Computed values

[r²SCAN] Rb2In3Re5O20 in C2/c, #15, element: In: In EFG V_zz = -3.30 10²¹ V/m², asymmetry parameter of the electric field gradient at the indium site = 0.60, nuclear quadrupole coupling constant of indium-115 = 61.6 MHz, frequency of the highest ¹¹⁵In nuclear quadrupole resonance transition = 10 MHz